With HSE12s, we obtain for kesterite SnZnCu₂S₄ ([001] axis strained uniaxially by +3%) a lowest optical phonon at the zone centre (negative if imaginary) of 76.31 cm⁻¹. Calculations on CuPdSrGe₂ in I4̄m2, #119 with PET-OMAD-S (machine-learned potential) yield a lowest optical phonon at the zone centre (negative if imaginary) of 53.25 cm⁻¹.